Calculated properties

Task: estimate the GGA-PBEsol result for CuPt-ordered In2PAs (+1% (0001) biaxial strain).
Answer: lattice constant a 4.265 Å, lattice constant c 20.57 Å, density 5.159 g/cm³, mean distance to the nearest neighbour 2.575 Å, shortest distance from In to its first shell of neighbours 2.547 Å and longest distance from In to its first shell of neighbours 2.630 Å

Task: estimate the r²SCAN result for Hf4Ti3N7 [C2/m] (-2% [010] uniaxial strain).
Answer: lattice constant a 13.70 Å, lattice constant b 3.054 Å, lattice constant c 7.701 Å, density 10.62 g/cm³, mean distance to the nearest neighbour 2.162 Å and shortest distance from Ti to its first shell of neighbours 2.147 Å

Q: What does GGA-PBEsol give for BaSrRu2O6 [Imm2] (pressurized to 5 GPa)?
A: The lattice constant a is 5.524 Å, the lattice constant b is 7.815 Å, the lattice constant c is 5.570 Å, the density is 7.225 g/cm³, the mean distance to the nearest neighbour is 2.084 Å and the shortest distance from O to its first shell of neighbours is 1.964 Å.

Q: What does PBE+D3(BJ) give for 3R-MoSSe [R3m] (-2% (0001) biaxial strain)?
A: The lattice constant a is 3.152 Å, the lattice constant c is 18.62 Å, the density is 6.436 g/cm³, the mean distance to the nearest neighbour is 2.431 Å, the shortest distance from Mo to its first shell of neighbours is 2.389 Å and the longest distance from Mo to its first shell of neighbours is 2.514 Å.

Q: What does GGA-PBEsol give for FeCoPdCu [Pmmm] (+3% biaxial strain in the (001) plane)?
A: The lattice constant a is 3.587 Å, the lattice constant b is 3.748 Å, the lattice constant c is 3.688 Å, the density is 9.535 g/cm³, the mean distance to the nearest neighbour is 2.572 Å and the shortest distance from Pd to its first shell of neighbours is 2.572 Å.

Task: estimate the GGA-PBEsol result for Zn2SSe [P3m1].
Answer: lattice constant a 3.885 Å, lattice constant c 19.09 Å, density 4.826 g/cm³, mean distance to the nearest neighbour 2.357 Å, shortest distance from Zn to its first shell of neighbours 2.317 Å and longest distance from Zn to its first shell of neighbours 2.449 Å

Task: estimate the GGA-PBE result for NaLiS2 [P3m1].
Answer: lattice constant a 4.227 Å, lattice constant c 20.54 Å, density 1.966 g/cm³ and mean distance to the nearest neighbour 2.456 Å

Q: What does GGA-PBEsol give for Sn4Ge9Si3 [P3m1] (+1.5% [0001] uniaxial strain)?
A: The lattice constant a is 4.121 Å, the lattice constant c is 27.53 Å, the density is 4.974 g/cm³, the mean distance to the nearest neighbour is 2.499 Å, the shortest distance from Si to its first shell of neighbours is 2.424 Å and the longest distance from Si to its first shell of neighbours is 2.562 Å.

Q: What does GGA-PBEsol give for AuNiSeTe [R3m] (pressurized to 12 GPa)?
A: The lattice constant a is 3.516 Å, the density is 11.16 g/cm³, the mean distance to the nearest neighbour is 2.494 Å and the mean distance from the Au site to its 6 nearest neighbours is 2.756 Å.

Task: estimate the GGA-PBEsol result for low quartz (SiO2) (pressurized to 3 GPa).
Answer: lattice constant a 4.816 Å, lattice constant c 5.344 Å, density 2.788 g/cm³, mean distance to the nearest neighbour 1.618 Å, shortest distance from O to its first shell of neighbours 1.618 Å and longest distance from O to its first shell of neighbours 1.624 Å
As measured, SiO2 (quartz, P3121) at ambient pressure has a density of 2.648 g/cm³ (single crystal, 298 K). As measured, SiO2 (quartz, P3221) at ambient pressure has a = 4.91, c = 5.41 Å (powder, natural mineral in iron ore, XRD Rietveld refinement).

Task: estimate the GGA-PBEsol result for Pt [Fm-3m].
Answer: lattice constant a 3.919 Å, density 21.52 g/cm³ and mean distance to the nearest neighbour 2.771 Å
In experiments on it, a = 3.923 Å (cubic, 300 K) and the density is 21.4 g/cm³ (fcc, 293 K).

Task: estimate the GGA-PBE result for Ba2SnTiO6 [P4/mmm].
Answer: lattice constant a 5.803 Å, lattice constant c 4.126 Å, density 6.421 g/cm³, mean distance to the nearest neighbour 2.197 Å, shortest distance from O to its first shell of neighbours 1.995 Å and longest distance from O to its first shell of neighbours 2.108 Å